First-principles data

## CaF₂ (Fm3̄m), bismuth incorporated on the calcium sublattice (BiCa)
r2SCAN with HSE06 band edges results
remark: spin-orbit coupling matters here, and is left out; an unsure finite-size correction; the carriers may be the host's own; a charge may not be stable; the host's gap may be too narrow
transition level above valence band (+3/+2): 0.56 eV
transition level below conduction band (+3/+2): 8.89 eV
transition level above valence band (+2/+1): 1.12 eV
transition level below conduction band (+2/+1): 8.33 eV

## bixbyite Y₂O₃, germanium–germanium defect pair (GeY–GeY), global-minimum configuration found for each charge state
r2SCAN meta-GGA results
remark: not checked against measurements
transition level above valence band (0/-2): 3.35 eV
pressure coefficient of the transition level's height above the valence band (0/-2): 46 meV/GPa
pressure coefficient of the transition level's depth below the conduction band (0/-2): -19 meV/GPa

## monoclinic HfO₂ (P2₁/c), silver incorporated on the hafnium sublattice (AgHf)
DD-RSH-CAM results
remark: less sure for a partly filled d or f shell
transition level above valence band (+1/-1): 2.04 eV
transition level below conduction band (+1/-1): 4.81 eV

## zinc-blende GaAs (F4̄3m), vacancy–nitrogen defect pair (VAs–NAs), N↑ − N↓ equivalent to 0 μB at q = +1 and 1 μB at q = 0
HSE06 hybrid DFT results
remark: one charge is never the lowest (negative U)
transition level above valence band (+1/0): 0.81 eV
transition level below conduction band (+1/0): 0.54 eV

## Al₇ScN₈ (Cm), palladium incorporated on the aluminum sublattice (PdAl), chemically ordered alloy, 2a site, 4 N neighbors, mean bond length 1.91 Å
DD-RSH-CAM results
remark: less sure for a partly filled d or f shell
transition level above valence band (-1/-2): 3.65 eV
transition level below conduction band (-1/-2): 2.35 eV
transition level above valence band (-2/-3): 4.99 eV
transition level below conduction band (-2/-3): 1.02 eV

## wurtzite GaN (P63mc), Sc on Ga's site next to interstitial F, net spin 1 μB at charge 0 and 0 μB at charge -1
DD-r2SCAN results
remark: one charge is never the lowest (negative U)
transition level above valence band (0/-1): 0.77 eV
transition level below conduction band (0/-1): 2.92 eV

## InGaZnO4 (P2/m), F on O's site next to interstitial F, with its cations ordered, on the O site with 2 Ga + 2 Zn neighbours at a mean 1.99 Å, net spin 1 μB at charge +1 and 0 μB at charge 0
r2SCAN meta-GGA results
remark: one charge would lose its carrier to a band; this method missed its lab check
transition level above valence band (+1/0): -0.13 eV
transition level below conduction band (+1/0): 1.93 eV

## 4H-SiC (P63mc), B on C's site next to Ge on Si's site, in its lowest form at each charge
DD-r2SCAN results
remark: the spin is unsure; not checked against measurements
transition level above valence band (+1/0): 0.33 eV
pressure coefficient of the transition level's height above the valence band (+1/0): 1 meV/GPa
pressure coefficient of the transition level's depth below the conduction band (+1/0): 2 meV/GPa